Simulation summary

amorphous InGaZnO4 of low density (5.24 g/cm³), O atom (bonded to 2 In and 2 Zn; 3.77 Å from the defect) at an O vacancy holding two H (charge +2; as one H on metal and a hydroxyl; the missing O was bonded to 2 In and 2 Zn; nearest metals Zn at 1.9 Å, Zn at 2.0 Å, In at 2.3 Å, In at 2.7 Å and Ga at 3.5 Å) by DFT (r2SCAN) (remark: not checked against measurements; a learned potential made the glass; without the cell's charged background, about 0.2 eV higher per unit of positive charge; with the core hole its sign may differ) → O 1s XPS binding energy shift (initial-state approximation) referenced to the mean of all O sites in the defect-free film 0.43 eV, initial-state O 1s core-level shift (CLS) from the same atom's binding energy in the pristine structure -0.05 eV
vapor-phase ligand metathesis of SiCl<sub>4</sub> with Si<sub>2</sub>H<sub>6</sub> giving SiHCl<sub>3</sub> and SiH<sub>3</sub>SiH<sub>2</sub>Cl by ωB97X-D3(BJ) → Si-H distance (new bond, first product) 1.47 angstrom, Mayer bond order (MBO) of the newly formed Si–H bond in the first product 0.94, q<sub>Hirshfeld</sub>(Si) in product 1 0.35 e, new Si–Cl bond length in the second product 2.06 angstrom, second-product Mayer bond order for the newly created Si–Cl bond 1.11, Hirshfeld (stockholder) charge on the reaction-centre Si of the second product 0.25 e
VCl<sub>4</sub> adsorbed on the α-cristobalite SiO<sub>2</sub> (101) surface (4.9 single silanols nm⁻²), associative (non-dissociative) adsorption at 0.61 nm⁻² by r2SCAN+rVV10 → net charge of the adsorbed species by Bader partitioning -0.04 e, vacuum level shift upon adsorption 0.40 eV, absolute value of the Hirshfeld magnetic moment on the adsorbate 0.99 Bohr magnetons
AlN(0001) with 75% of the surface Al atoms bearing NH<sub>2</sub> and 25% bearing NH<sub>3</sub>, tricarbonyl(2,3-dimethylbutadiene)ruthenium adsorbed, in-plane cell area 1.00 nm², pressure of the gas 10 Pa by transition-state theory on HSE06-D3(BJ)//r2SCAN+rVV10 (remark: not checked against measurements; the polar slab has an unscreened field) → log10 θ<sub>eq</sub> of the intact molecule at 250 °C, neglecting reactions -8.3
surface reaction SiH<sub>3</sub>N(C(CH<sub>3</sub>)(NCH<sub>3</sub>))(CH<sub>3</sub>)(ads) → SiH<sub>2</sub>N(C(CH<sub>3</sub>)(NCH<sub>3</sub>))(CH<sub>3</sub>)(ads) + H(ads) on NiSi<sub>2</sub>(111) with Si termination by harmonic transition-state theory on rev-vdW-DF2 (remark: this method missed its lab check on barriers; it probably has a faster way to split) → log10 k<sub>fwd</sub> (s⁻¹) at 200 °C 11.6, log10 k<sub>fwd</sub> (s⁻¹) at 300 °C 11.8, log10 k<sub>fwd</sub> (s⁻¹) at 400 °C 12.0, log10 of the reverse rate constant in s⁻¹ at 300 °C, per site at unit coverages 5.1, log10 of the reaction probability per gas-surface collision at 300 °C 0.0
sodium–scandium neutral-atom pair in isolation, head-on approach along the lowest potential curve found, at the stated c.m. energy by scalar-relativistic LDA (remark: not checked against measurements) → minimum interatomic separation R<sub>min</sub> in a collision at 1 eV 2.012 angstrom, minimum interatomic separation R<sub>min</sub> in a collision at 3 eV 1.749 angstrom, minimum interatomic separation R<sub>min</sub> in a collision at 10 eV 1.445 angstrom, minimum interatomic separation R<sub>min</sub> in a collision at 30 eV 1.168 angstrom, minimum interatomic separation R<sub>min</sub> in a collision at 100 eV 0.853 angstrom, minimum interatomic separation R<sub>min</sub> in a collision at 300 eV 0.606 angstrom
amorphous oxide with a metal composition of In:Ga:Zn = 1:1:4, Ga atom (neighbours O at 1.80, 1.82, 1.85 and 1.94 Å; nearest metal Zn at 2.67 Å; 3.08 Å from the defect) at an O vacancy (charge +2; the missing O was bonded to 2 Ga and 1 Zn; nearest metals Zn at 2.6 Å, Ga at 3.0 Å, Zn at 3.1 Å, Ga at 3.1 Å and In at 3.1 Å) by HSE06 ΔSCF on r2SCAN geometries (remark: not checked against measurements; a learned potential made the glass; includes a lasting rearrangement of the glass; without the cell's charged background, about 0.2 eV higher per unit of positive charge) → Ga 2p chemical shift in binding energy, referenced to the average of all Ga sites in the defect-free film 0.17 eV
formation of [Ag(SO<sub>4</sub>)(H<sub>2</sub>O)<sub>3</sub>]⁻ from [Ag(H<sub>2</sub>O)<sub>5</sub>]⁺ and SO<sub>4</sub>²⁻ in aqueous solution with release of 2 H<sub>2</sub>O, ligand, in any protonation state: sulfate by ωB97M-V/C-PCM//B3LYP-D4 with no outer waters (remark: the same calculation in ωB97M-V/SMD missed its lab check; a structure keeps a stray imaginary mode) → log10 of the complex formation constant at 25 °C 8.9
clean Si(001)-2×1 terminated by a monolayer of As, reaction Sn (adatom) + As (top layer) → Sn (top layer) + As (adatom) (incorporation of an adatom), 2.36 nm² slab cell by r2SCAN+rVV10 (remark: not checked against measurements) → reaction energy for incorporation (negative = exothermic) 0.98 eV
OH-terminated α-Al<sub>2</sub>O<sub>3</sub>(0001) with 15.3 bridging OH nm⁻², band of the C-H stretch of CH bonded to two C and Hf (the higher in wavenumber of 2 such; 4 modes per cell) at the reacting site after the step O-H* + Hf(MeCp)2Me(OMe) → O-Hf(MeCp)2(OMe)* + CH4, lateral cell size 1.4 nm² by r2SCAN+rVV10 (remark: the product may have lower forms) → average length of the stretching bonds 1.080 angstrom, longitudinal Cartesian force constant between the bonded atoms 33.5 eV/Å²
amorphous oxide with a metal composition of In:Ga:Zn = 2:1:3, Zn atom (neighbours O at 1.93, 1.95, 1.98 and 2.36 Å; H at 1.78 Å; nearest metal Zn at 2.69 Å; 1.78 Å from the defect) at interstitial H (charge 0; as H on metal; nearest metals Zn at 1.7 Å, Zn at 1.8 Å, Zn at 2.1 Å, Zn at 3.5 Å and Ga at 3.5 Å) by HSE06 on r2SCAN geometries (remark: a learned potential made the glass; the structure isn't a minimum in HSE06; this form is never the stable one in HSE06) → s-orbital spin population in the atom's PAW sphere -0.012 electrons, l = 1 projected spin population in the atom's PAW augmentation sphere -0.006 electrons, l = 2 spin population in the atom's PAW augmentation sphere 0.051 electrons
bond-breaking step that turns adsorbed ScBr<sub>3</sub> into adsorbed ScBr<sub>2</sub> plus bromine adatom on Al/Sc-terminated Al<sub>3</sub>Sc(111) by r2SCAN+rVV10//rev-vdW-DF2 (remark: the same calculation in rev-vdW-DF2 missed its lab check) → activation energy from the adsorbed reactant 0.87 eV, TS energy vs. gas-phase reactant -2.49 eV